Calculated properties

Within DFT-PBEsol, In2GaAlO6 in P-6m2 is found to have a formation energy of -2.1 eV/atom.
Within AM05, Pd7Al in Fm-3m is found to have a computed bandgap energy of 0.0 eV.
Within PET-MAD-S 1.6 (machine-learned potential), ordered In2S2Te0.5Se0.5 in C2/m is found to have a lowest ω_opt(Γ) (< 0 if imaginary) of -39.32 1/cm.
Within PET-OMAD-S (machine-learned potential), Ti2Rh in I4/mmm (-1.2% biaxial strain in the (001) plane) is found to have a lowest ω_opt(Γ) (< 0 if imaginary) of 184.1 1/cm.
Within MS0, MoSiGe in P3212 is found to have a MoSi2–MoGe2 mixing energy (P6222 endmembers as reference) of 25.52 meV per atom.
Within DFT-PBEsol, B2CSe in I-42d is found to have an average electron effective mass of 0.32 m_e.
Within optB88-vdW, HfRuSn in F-43m is found to have a lowest ω_opt(Γ) (< 0 if imaginary) of 139.3 1/cm.
Within SCAN, TiNbCu in P4/nmm is found to have a near-Fermi-level density of states (DOS, window half-width ≈ 0.2 eV) of 0.874 states/eV per atom.
Tl2SeSO5 in P1 (same cell size and shape as Cs2SeSO5) was studied in DFT-PBEsol (remark: without LO-TO splitting), where its highest phonon wavenumber at q = 0 (without LO–TO splitting) equals 1051 1/cm.
Within PBEsol+DMFT, MoSSe in P21/m is found to have a largest local d moment surviving at long times in the paramagnet of 0.000 μ_B, a largest instantaneous d-shell magnetic moment of 1.721 μ_B and a QP mass enhancement of 1.057.
RbScGeCl6 in P312 (-0.75% biaxial strain parallel to (10-10)) was studied in r²SCAN+rVV10, where its average volume per atom equals 30 Å^3/atom.
Within DFT (LDA), Sc4As3Te in Cmmm is found to have a near-Fermi-level density of states (DOS, window half-width ≈ 0.4 eV) of 0.295 states/eV per atom.
Al2GeSe in I-42d (+3% biaxial strain in (001), no Poisson relaxation) was studied in hybrid DFT (HSE06), where its computed bandgap energy equals 1.9 eV.
Within B1WC, Mg2HgSn in Fm-3m is found to have an average volume per atom of 22 Å^3/atom.
Ag2Au3Zn in P4/mmm was studied in hybrid DFT (HSE06), where its computed bandgap energy equals 0.0 eV.
InScO3 in R32 was studied in mBJ, where its average electron effective mass equals 0.48 m_e.